Calculated properties

Formula & Symmetry & System & Method & Remark & Result \\
\hline
BaZn5 & Cmcm & - & BEEF-vdW & - & density of states within about 0.4 eV of the Fermi level 0.429 states/eV per atom \\
CuNO3 & R-3c & Ag substituting for Cu, 1 in 8 & LC-ωPBE & - & computed widest gap near the Fermi level 6.553 eV; computed gap between filled and empty levels 6.553 eV \\
Mg$_{5}$Ag$_{2}$Zn & No. 55 & neutral vacant zinc site, relative to the pure elements, supercell of 32 atoms & PBEsol & - & defect formation energy 0.3 eV \\
NbRu2Pt & P4/mmm & Ta substituting for Nb, 1 in 8 & PET-MAD-S 1.6 (machine-learned potential) & - & substitution energy -0.3 eV \\
Ga$_{6}$N$_{3}$P$_{2}$As & No. 6 & neutral vacant nitrogen site (site 2 of 3), supercell size: 24 atoms & r2SCAN & - & density of states within about 0.4 eV of the Fermi level 0.109 states/eV per atom \\
ZnFePO$_{5}$ & No. 2 & neutral native iron interstitial, supercell size: 32 atoms & vdW-DF-cx & doubtful: the moment doesn't fit the electron count, so bands are partly filled on this k-mesh & net spin moment of the cell 4.196 μB; largest spin moment on one atom 3.717 μB \\
(10-10)-oriented Au$_{2}$Sn$_{3}$ surface & No. 167 & film thickness 8.4 Å & PET-OMat-S (machine-learned potential) & - & surface energy 0.4 J/m² \\
(101)-oriented ScPd$_{5}$Zn$_{4}$ surface & No. 123 & film thickness 9.3 Å & LDA & - & work function 4.1 eV \\
Zn$_{4}$S$_{2}$SeTe & No. 6 & sulfur-site arsenic (site 1 of 2), (001) biaxial strain ε = -2.4% (a {10-10} plane of the underlying hexagonal structure), substituted fraction 1/8 & PBEsol & - & substitution energy 2.0 eV \\
(10-10)-oriented Y$_{6}$AlTe$_{2}$ surface & No. 189 & film thickness 21.3 Å & r2SCAN+SOC & - & density of states within about 0.2 eV of the Fermi level 1.156 states/eV per atom \\
BaPd$_{5}$ & No. 191 & palladium-site copper (8-fold site), 1 of 30 replaced & HSE06 & - & density of states within about 0.4 eV of the Fermi level 0.598 states/eV per atom \\
(010)-oriented Mg$_{4}$La$_{2}$PtPd surface & No. 38 & film thickness 4.3 Å & r2SCAN & doubtful & density of states within about 0.2 eV of the Fermi level 0.548 states/eV per atom \\
PbCdSn$_{2}$S$_{4}$ & No. 74 & - & PBEsol & - & volume 23 Å³ per atom \\
B-Ta$_{2}$O$_{5}$ & - & tantalum-site cadmium, 1 of 8 replaced & LDA & - & net spin moment of the cell 3 μB; largest spin moment on one atom 1.016 μB \\
CrPd$_{4}$ & - & film, in (001) orientation,, thickness: approx. 8 Å & HSE06 & not the ground state & net moment 0.7 μB per atom \\
(100)-oriented CaMnRhP$_{2}$ surface & No. 119 & film thickness 3.9 Å & PBEsol & - & net moment 0.7 μB per atom \\
CaMg$_{2}$Pd$_{9}$ & No. 123 & magnesium-site lead, 1 of 4 replaced & r2SCAN & - & substitution energy 0.7 eV \\
(10-10)-oriented MgSc$_{4}$PtCu$_{2}$ surface & No. 166 & film thickness 4.0 Å & r2SCAN & - & surface energy 1.4 J/m² \\
MnZnF4 & Pnc2 & - & LDA & not the ground state & computed widest gap near the Fermi level 0.923 eV; computed gap between filled and empty levels 0.923 eV \\
MgFe$_{6}$Ge$_{4}$ & - & film, in (0001) orientation,, roughly 13 angstroms thick, using the ordered phase's crystallographic axes, outermost germanium atoms replaced by lead & HSE06 & doubtful & work function 4.4 eV \\
Mg$_{2}$B & No. 12 & - & r2SCAN & - & lattice constant a 5.457 Å; lattice constant b 3.150 Å; lattice constant c 11.17 Å; density 2.084 g/cm³; mean distance to the nearest neighbour 2.463 Å; β of the conventional cell 99.48 ° \\
PtAg5 & - & (10-10) film, about 13 Å thick ({11-20} on the underlying hexagonal axes), with Au for the outermost Ag & HSE06 & doubtful & work function 5.0 eV \\
(10-10)-oriented YGa$_{3}$Al$_{2}$ surface & No. 164 & film thickness 15.7 Å & HSE12 & - & computed band gap 0.0 eV \\
In$_{6}$P$_{2}$As$_{3}$Sb & No. 5 & phosphorus-site germanium (site 1 of 2), 1 of 6 replaced & r2SCAN & - & substitution energy 1.3 eV \\